DFT results

[DFT (LDA)] C1 Nb1 Ta1 (P3m1, #156), vanadium-on-Nb substitution, 11.1% V doping: density of states within about 0.4 eV of the Fermi energy = 0.418 states/eV per atom
[HSE12] Ca1 Ga2 Ni2 (Fmmm, #69): density of states within about 0.4 eV of the Fermi energy = 0.349 states/eV per atom
[vdW-DF-C09] N2 V1 W1 (P3m1, #156), neutral missing W atom (Va_{W}) (site 3 of 3), 48-atom supercell: density of states within about 0.4 eV of the Fermi energy = 0.362 states/eV per atom
[DFT (r2SCAN)] Al2 Hf1 Ti3 (P-3m1, #164), Zr-on-Ti substitution (ZrTi) (14-fold site), 5.56% Zr doping: density of states within about 0.4 eV of the Fermi energy = 0.917 states/eV per atom
[DFT-PBEsol] B6 C3 La1 Pu2 (R-3m, #166) (remark: not the ground state): density of states within about 0.4 eV of the Fermi energy = 0.970 states/eV per atom, spin polarisation of the electronic states near the Fermi level = 70.92 %, Γ-point frequency of the computational cell's topmost phonon branch = 1355 cm-1, maximum site-projected spin moment = 4.140 Bohr magnetons, enthalpy of mixing ΔH_mix from the R-3m end members PuB2C and LaB2C = -5.907 meV atom⁻¹
[DFT-PBEsol] cubic BaFeO3 (Pm-3m, #221), Ge-on-Fe substitution (GeFe), 1 of 7 replaced: density of states within about 0.4 eV of the Fermi energy = 0.220 states/eV per atom, spin polarisation of the electronic states near the Fermi level = -19.63 %, total spin magnetic moment of the cell = 21.76 Bohr magnetons
[DFT (r2SCAN)] Mn1 O4 V2 (I4_1/amd, #141), Ti-on-vanadium substitution (Ti_{V}), 1 of 8 replaced (remark: not the ground state; doubtful: the cells may differ in a second way, such as a distortion that only some of them made, so their differences needn't come from the stated change): density of states within about 0.4 eV of the Fermi energy = 0.302 states/eV per atom
[hybrid DFT (HSE06)] Cd1 Cu2 Ge1 Se2 Te2 (Fmm2, #42), Br-on-Te substitution (BrTe), 1 of 8 replaced (remark: doubtful: a missing or small moment may come from starting with too little spin, or none): density of states within about 0.4 eV of the Fermi energy = 0.094 states/eV per atom
[DFT (r2SCAN)] P2 Sc1 Zr1 (R-3m, #166): density of states within about 0.4 eV of the Fermi energy = 0.353 states/eV per atom
[hybrid DFT (HSE06)] Ba1 Ga2 Si2 (Cmcm, #63), neutral interstitial O (O_{i}), 30-atom supercell: density of states within about 0.4 eV of the Fermi energy = 0.109 states/eV per atom
[DFT (r2SCAN)] Fe4 Ga2 Ni1 (R-3m, #166), neutral Ni antisite on the Fe site (NiFe) (next to 7 Fe, 4 Ga and 3 Ni), 28-atom supercell: density of states within about 0.4 eV of the Fermi energy = 0.554 states/eV per atom, spin polarisation of the electronic states near the Fermi level = -31.15 %, total spin magnetic moment of the cell = 38.76 Bohr magnetons, maximum site-projected spin moment = 2.779 Bohr magnetons
[DFT-PBEsol] Si8 Ti3 W1 (C222, #21), neutral missing Si atom (VSi) (next to 5 Si, 3 Ti and 2 W), 24-atom supercell: density of states within about 0.4 eV of the Fermi energy = 0.417 states/eV per atom
[optB88-vdW] Ag1 Pd9 Sn2 (P4/mmm, #123), Cu-on-Pd substitution (CuPd) (site 2 of 4), 1 of 18 replaced: density of states within about 0.4 eV of the Fermi energy = 0.667 states/eV per atom
[optB88-vdW] tetragonal VIr: density of states within about 0.4 eV of the Fermi energy = 1.094 states/eV per atom
[HISS] C4 Ta3 Ti5 (R3m, #160): density of states within about 0.4 eV of the Fermi energy = 0.418 states/eV per atom
[HISS] Al1 Ca4 Cu3 (Pmm2, #25), neutral missing Al atom (VAl), 32-atom supercell: density of states within about 0.4 eV of the Fermi energy = 0.516 states/eV per atom
[DFT-PBEsol] Co1 Fe1 Ni3 (P3m1, #156), Ga-on-Ni substitution (GaNi) (site 6 of 6), 5.56% Ga doping: density of states within about 0.4 eV of the Fermi energy = 1.206 states/eV per atom, spin polarisation of the electronic states near the Fermi level = -46.49 %, total spin magnetic moment of the cell = 33.08 Bohr magnetons, maximum site-projected spin moment = 2.404 Bohr magnetons
[r2SCAN+SOC] Al8 In1 (I4/mmm, #139), neutral missing Al atom (VAl) (next to 11 Al and 1 In), 27-atom supercell (remark: doubtful): density of states within about 0.4 eV of the Fermi energy = 0.356 states/eV per atom
[DFT (r2SCAN)] Zr2Co2Au (P4/mbm), neutral Co-on-Zr antisite, 30-atom cell (remark: doubtful: the cells may be in different spin or electronic states, so their differences needn't come from the stated change): density of states within about 0.4 eV of the Fermi energy = 0.653 states/eV per atom, total spin magnetic moment of the cell = 10.61 Bohr magnetons
[DFT-PBEsol] Cu1 Ir2 Zn5 (I4/mmm, #139) (remark: doubtful): density of states within about 0.4 eV of the Fermi energy = 0.344 states/eV per atom
[r2SCAN+SOC] Ni1 Ru1 Sc2 (Fm-3m, #225): density of states within about 0.4 eV of the Fermi energy = 0.418 states/eV per atom
[hybrid DFT (HSE06)] C6 Nb2 Si3 W1 (P3m1, #156), Sn-on-C substitution (SnC) (site 1 of 6), 1 of 24 replaced: density of states within about 0.4 eV of the Fermi energy = 0.217 states/eV per atom
[r2SCAN-L] Co2 Cu1 Ta1 (Fm-3m, #225), Nb-on-Ta substitution (NbTa), 1 of 8 replaced: density of states within about 0.4 eV of the Fermi energy = 0.497 states/eV per atom
[r2SCAN+SOC] In2 N1 Ti6 (P4/mmm, #123): density of states within about 0.4 eV of the Fermi energy = 1.078 states/eV per atom